First-principles data

## reaction Ru(CH3CH)Cp(CO)2* → RuCp(CO)2* + CH3CH* on Ru(10-11)
rev-vdW-DF2 results
remark: this method missed its lab check; the barrier may be far too high, as the path may not begin at the reactant's lowest pose
barrier height from the adsorbed reactant to the transition state: 0.63 eV

## reaction Mo((CH3)3CN)2(N(CH3)2)2* → Mo(CH3C(CH2)(CH3)N)((CH3)3CN)(N(CH3)2)2* + H* on Mo(110) precovered with 4.6 H per nm², supercell area of 1.75 nm²
optB88-vdW//rev-vdW-DF2 results
remark: the same calculation in rev-vdW-DF2 missed its lab check on clean surfaces' barriers
barrier height from the adsorbed reactant to the transition state: 0.88 eV
transition-state energy referenced to the vapor-phase reactant: -3.74 eV
transition-state energy relative to that on the clean surface, both referenced to the gas phase: 0.09 eV